Calculations on AgLaSe3Sn [Pnma] with r2SCAN+rVV10 yield a silver electric field gradient (V_zz) of 3.36 ×10²¹ V/m², a η of the EFG at Ag of 0.93, a lanthanum electric field gradient (V_zz) of 3.94 ×10²¹ V/m², a η of the EFG at La of 0.44, a La quadrupolar coupling magnitude of 19.6 MHz and a frequency of the uppermost La NQR line of 4.12 MHz.
Calculations on As2Cr3O2Sr2 [I4/mmm] with r2SCAN yield a strontium electric field gradient (V_zz) of -0.89 ×10²¹ V/m², a η of the EFG at Sr of 0.13, a Sr quadrupolar coupling magnitude of 6.58 MHz, a frequency of the uppermost Sr NQR line of 1.09 MHz, an arsenic electric field gradient (V_zz) of 3.76 ×10²¹ V/m² and a η of the EFG at As of 0.07.
With r2SCAN, we obtain for Cu2GaPt3 [Cmmm] a gallium electric field gradient (V_zz) of -3.41 ×10²¹ V/m², a η of the EFG at Ga of 0.62, a Ga quadrupolar coupling magnitude of 14.1 MHz and a frequency of the uppermost Ga NQR line of 7.48 MHz.
Calculations on Bi2RuY3Zr3 [P-62m] with r2SCAN+rVV10 yield a ruthenium electric field gradient (V_zz) of 3.67 ×10²¹ V/m², a η of the EFG at Ru of 0.00, a Ru quadrupolar coupling magnitude of 40.8 MHz, a frequency of the uppermost Ru NQR line of 12.3 MHz, a bismuth electric field gradient (V_zz) of -11.1 ×10²¹ V/m² and a η of the EFG at Bi of 0.00.
With r2SCAN+rVV10, we obtain for Li2PuScTe4 [P2/m] a scandium electric field gradient (V_zz) of -0.45 ×10²¹ V/m², a η of the EFG at Sc of 0.03, a Sc quadrupolar coupling magnitude of 2.38 MHz and a frequency of the uppermost Sc NQR line of 0.510 MHz.
Calculations on ordered SrMg0.5Zn1.5Al2 [P-4m2] with r2SCAN yield a strontium electric field gradient (V_zz) of 2.69 ×10²¹ V/m², a η of the EFG at Sr of 0.46, a Sr quadrupolar coupling magnitude of 19.8 MHz, a frequency of the uppermost Sr NQR line of 3.25 MHz, a magnesium electric field gradient (V_zz) of -0.82 ×10²¹ V/m² and a η of the EFG at Mg of 0.00.
With r2SCAN+rVV10, we obtain for Br2IK3 [P-3m1] an iodine electric field gradient (V_zz) of 4.19 ×10²¹ V/m², a η of the EFG at I of 0.00, an I quadrupolar coupling magnitude of 69.8 MHz, a frequency of the uppermost I NQR line of 20.9 MHz, a bromine electric field gradient (V_zz) of -1.13 ×10²¹ V/m² and a η of the EFG at Br of 0.00.
With r2SCAN, we obtain for CoSiTi [P-62m] a titanium electric field gradient (V_zz) of -1.17 ×10²¹ V/m², a η of the EFG at Ti of 0.07, a Ti quadrupolar coupling magnitude of 6.98 MHz, a frequency of the uppermost Ti NQR line of 1.49 MHz, a cobalt electric field gradient (V_zz) of 0.16 ×10²¹ V/m² and a η of the EFG at Co of 0.16.
With r2SCAN+U, we obtain for NiO6RuSr2 [Fm-3m] a strontium electric field gradient (V_zz) of 0.00 ×10²¹ V/m², a nickel electric field gradient (V_zz) of 0.00 ×10²¹ V/m², a ruthenium electric field gradient (V_zz) of 0.00 ×10²¹ V/m², an oxygen electric field gradient (V_zz) of 6.80 ×10²¹ V/m², a η of the EFG at O of 0.00 and an O quadrupolar coupling magnitude of 4.21 MHz.
Calculations on Rb2K3NaCl6 [C2/m] with r2SCAN+rVV10 yield a rubidium electric field gradient (V_zz) of 1.08 ×10²¹ V/m², a η of the EFG at Rb of 0.04, a Rb quadrupolar coupling magnitude of 3.50 MHz, a frequency of the uppermost Rb NQR line of 1.75 MHz, a sodium electric field gradient (V_zz) of -0.21 ×10²¹ V/m² and a η of the EFG at Na of 0.49.
With r2SCAN, we obtain for HfCu2Zn10 [Fmmm] a hafnium electric field gradient (V_zz) of -5.72 ×10²¹ V/m², a η of the EFG at Hf of 0.03, a Hf quadrupolar coupling magnitude of 466 MHz, a frequency of the uppermost Hf NQR line of 99.8 MHz, a copper electric field gradient (V_zz) of -1.52 ×10²¹ V/m² and a η of the EFG at Cu of 0.91.
Calculations on As2Cs2CuK3 [P63/mmc] with r2SCAN+rVV10 yield a cesium electric field gradient (V_zz) of -3.16 ×10²¹ V/m², a η of the EFG at Cs of 0.00, a Cs quadrupolar coupling magnitude of 0.262 MHz, a frequency of the uppermost Cs NQR line of 0.056 MHz, a copper electric field gradient (V_zz) of -8.62 ×10²¹ V/m² and a η of the EFG at Cu of 0.00.
Calculations on YAu3Al [P21/m] with r2SCAN yield an yttrium electric field gradient (V_zz) of -3.84 ×10²¹ V/m², a η of the EFG at Y of 0.57, an aluminum electric field gradient (V_zz) of 0.85 ×10²¹ V/m², a η of the EFG at Al of 0.77, an Al quadrupolar coupling magnitude of 3.03 MHz and a frequency of the uppermost Al NQR line of 0.832 MHz.
With r2SCAN+rVV10, we obtain for Ga2Se4Sr [Cccm] a strontium electric field gradient (V_zz) of 2.49 ×10²¹ V/m², a η of the EFG at Sr of 0.51, a Sr quadrupolar coupling magnitude of 18.4 MHz, a frequency of the uppermost Sr NQR line of 3.00 MHz, a gallium electric field gradient (V_zz) of -2.07 ×10²¹ V/m² and a η of the EFG at Ga of 0.45.
Calculations on KS6SbTe2 [R3] with r2SCAN+rVV10 yield a potassium electric field gradient (V_zz) of -0.177 ×10²¹ V/m², a η of the EFG at K of 0.00, a K quadrupolar coupling magnitude of 0.258 MHz, a frequency of the uppermost K NQR line of 0.129 MHz, an antimony electric field gradient (V_zz) of -10.9 ×10²¹ V/m² and a η of the EFG at Sb of 0.00.
Calculations on I8K3Na3Pb [R-3m] with r2SCAN+rVV10 yield a potassium electric field gradient (V_zz) of -0.58 ×10²¹ V/m², a η of the EFG at K of 0.36, a K quadrupolar coupling magnitude of 0.841 MHz, a frequency of the uppermost K NQR line of 0.429 MHz, a sodium electric field gradient (V_zz) of 0.053 ×10²¹ V/m² and a η of the EFG at Na of 0.53.
With r2SCAN, we obtain for Au6Ba2CuGe [R-3m] a barium electric field gradient (V_zz) of -1.39 ×10²¹ V/m², a η of the EFG at Ba of 0.04, a Ba quadrupolar coupling magnitude of 7.96 MHz, a frequency of the uppermost Ba NQR line of 3.98 MHz, a copper electric field gradient (V_zz) of -2.89 ×10²¹ V/m² and a η of the EFG at Cu of 0.01.
With r2SCAN+rVV10, we obtain for SrTe3 [P4/mmm] a strontium electric field gradient (V_zz) of 1.27 ×10²¹ V/m², a η of the EFG at Sr of 0.00, a Sr quadrupolar coupling magnitude of 9.38 MHz and a frequency of the uppermost Sr NQR line of 1.56 MHz.
Calculations on Sr3CeTh2P6 [C2/m] with r2SCAN+rVV10 yield a cerium electric field gradient (V_zz) of 4.57 ×10²¹ V/m², a η of the EFG at Ce of 0.04, a thorium electric field gradient (V_zz) of 9.85 ×10²¹ V/m², a η of the EFG at Th of 0.00, a Th quadrupolar coupling magnitude of 741 MHz and a frequency of the uppermost Th NQR line of 222 MHz.
With r2SCAN+rVV10, we obtain for spinel CdHo2S4 a cadmium electric field gradient (V_zz) of 0.00 ×10²¹ V/m², a sulfur electric field gradient (V_zz) of 5.69 ×10²¹ V/m², a η of the EFG at S of 0.00, a S quadrupolar coupling magnitude of 9.55 MHz and a frequency of the uppermost S NQR line of 4.78 MHz.
With r2SCAN, we obtain for kappa-phase BRe4Zr9 a boron electric field gradient (V_zz) of -0.74 ×10²¹ V/m², a η of the EFG at B of 0.00, a B quadrupolar coupling magnitude of 0.723 MHz and a frequency of the uppermost B NQR line of 0.361 MHz.
With r2SCAN, we obtain for CeN2TeTh [I4mm] a nitrogen electric field gradient (V_zz) of -0.70 ×10²¹ V/m², a η of the EFG at N of 0.92, a N quadrupolar coupling magnitude of 0.347 MHz, a frequency of the uppermost N NQR line of 0.340 MHz, a tellurium electric field gradient (V_zz) of -0.86 ×10²¹ V/m² and a η of the EFG at Te of 0.00.
Calculations on Pd5Zn2Al [I4/mmm] with r2SCAN yield a zinc electric field gradient (V_zz) of -1.12 ×10²¹ V/m², a η of the EFG at Zn of 0.00, a Zn quadrupolar coupling magnitude of 3.29 MHz, a frequency of the uppermost Zn NQR line of 0.987 MHz, an aluminum electric field gradient (V_zz) of -0.34 ×10²¹ V/m² and a η of the EFG at Al of 0.00.
With r2SCAN+rVV10, we obtain for Ba7Bi4O [C2/m] an oxygen electric field gradient (V_zz) of -4.14 ×10²¹ V/m², a η of the EFG at O of 0.11, an O quadrupolar coupling magnitude of 2.56 MHz and a frequency of the uppermost O NQR line of 0.768 MHz.